First-principles data

Compound & Symmetry & System & measured & Functional & Remark & Result \\
\hline
MgY$_{3}$N & Pm-3m, No. 221 & - & - & PBEsol & doubtful: the average over energy may be far from the value at the Fermi level itself, and can even change the other way & density of states within about 0.2 eV of the Fermi level 1.068 states/eV per atom \\
Sr$_{4}$As$_{2}$BrI & R-3m, No. 166 & - & - & PET-OMat-S (machine-learned potential) & - & formation energy -1.57 eV/atom \\
In$_{4}$AlSb$_{5}$ & I-4, No. 82 & - & - & PBEsol & - & formation energy -0.08 eV/atom \\
RbTlCuAuI4 & C2 & -1% uniaxial strain along [100] & - & HSE06 & - & longest distance from Cu to its first shell of neighbours 2.838 Å; mean transverse strain 0.369 % \\
antiperovskite Mg$_{3}$NP & - & - & - & DD-r²SCANH & - & computed smallest direct gap 2.749 eV \\
In$_{2}$AlN$_{3}$ & Cmc2$_{1}$, No. 36 & - & - & PBEsol & without LO-TO splitting & highest zone-center phonon frequency 679 cm-1 \\
Ca3NbO4 & P2/c & on the lattice of Ca3VO4 & - & r²SCAN & - & density of states within about 0.4 eV of the Fermi level 0.193 states/eV per atom \\
RbLiWO$_{4}$ & I-4, No. 82 & same cell size and shape as CsLiWO$_{4}$ & - & B3PW91 & - & computed band gap 6.55 eV \\
SrNiCuGa & R3m & - & - & PBEsol & - & lowest optical phonon at the zone centre (negative if imaginary) 70.03 cm⁻¹; resistivity from phonons at 300 K (in the basal plane) 8.549 μΩ cm; resistivity from phonons at 300 K (along c) 42.80 μΩ cm; electron-phonon coupling constant λ 0.319; electrons' mean free path at 300 K 10.04 nm \\
Ba$_{2}$Sr$_{2}$AsSbI$_{2}$ & P2/m, No. 10 & same cell size and shape as Ba$_{2}$Sr$_{2}$AsSbBr$_{2}$ & - & HSE06 & - & lowest optical phonon at the zone centre (negative if imaginary) 33.48 cm⁻¹ \\
CsSrCl3 & P4/mbm & - & - & rSCAN & doubtful: it includes the strain energy of another functional's geometry & formation energy -2.61 eV/atom \\
In$_{3}$GaAlSb$_{5}$ & R3m, No. 160 & - & - & r²SCAN & - & lattice constant a 4.522 Å; lattice constant c 55.48 Å; density 5.324 g/cm³; mean distance to the nearest neighbour 2.732 Å \\
NaIrTe$_{2}$ & P-3m1, No. 164 & - & - & r²SCAN & - & mean lattice thermal conductivity at 300 K 6.787 W/(m K); lattice thermal conductivity across the c axis at 300 K 9.518 W/(m K); lattice thermal conductivity along the c axis at 300 K 1.327 W/(m K); mean lattice thermal conductivity at 300 K with a single isotope of each element 6.893 W/(m K) \\
RuPt$_{2}$Au & P4/mmm, No. 123 & - & - & HISS & - & computed band gap 0.00 eV \\
ZrPd$_{5}$As & P4/mmm, No. 123 & - & - & PET-OMat-S (machine-learned potential) & - & bulk modulus 145 GPa \\
LaInCN$_{2}$O$_{2}$ & P3m1, No. 156 & - & - & r²SCAN+rVV10 & - & volume 14.5 Å³/atom \\
CuAg$_{2}$Al$_{3}$O$_{6}$ & C2/m, No. 12 & - & - & HSE06 & doubtful: it includes the strain energy of another functional's geometry & energy of mixing from CuAlO2 and AgAlO2 in the R-3m structure 12.66 meV/atom \\
Cu$_{2}$ZnGeTe$_{3}$S & Cm, No. 8 & +2.4% strain applied along the [010] axis & - & r²SCAN+rVV10 & - & volume 24.7 Å³/atom \\
Ti$_{6}$HfNb$_{2}$In$_{3}$ & Cmmm, No. 65 & (001) biaxial strain, ε = +1.2% & - & r²SCAN & - & density of states within about 0.4 eV of the Fermi level 1.111 states/eV per atom; energy relative to the unstrained cell 2.276 meV/atom; mean in-plane stress, positive in tension 1.616 GPa \\
LiCuInAlSe$_{4}$ & I-4, No. 82 & - & - & HISS & - & volume 23.6 Å³/atom \\
ZnSiN2 & I-42d & +1% biaxial strain in the (110) plane & ZnSiN2 (Pna21): refractive index 2.179 (film, at 676.4 nm, in the basal plane, TE min guided mode, assumed to be n_x) & GAM & - & mean electronic relative permittivity 4.880; long-wavelength refractive index (mean over directions) 2.209 \\
RbGaO2 & I-42d & - & - & PBEsol & - & elastic Debye temperature 322.6 K \\
Sr$_{2}$Ca$_{4}$Te$_{3}$Se$_{3}$ & C2/m, No. 12 & - & - & r²SCAN & - & mean electronic relative permittivity 5.352; long-wavelength refractive index (mean over directions) 2.313 \\
LiZrCu$_{4}$ & F-43m, No. 216 & - & - & PET-OMat-S (machine-learned potential) & - & formation energy -0.12 eV/atom \\